Calculations on an O atom (bonded to 2 Ga and 2 Zn; 3.13 Å from the defect) at an O vacancy holding one H (charge +1; as H on metal; the missing O was bonded to 1 Ga and 2 Zn; nearest metals Zn at 1.7 Å, Zn at 1.8 Å, Ga at 2.9 Å, Zn at 3.0 Å and Zn at 3.5 Å) in a-Ga-Zn-O (cation ratio Ga:Zn = 1:5) with LAK on r²SCAN geometries (remark: such values missed their lab check; a learned potential made the glass) yield a ¹⁷O quadrupolar coupling constant C_Q of -1.66 MHz.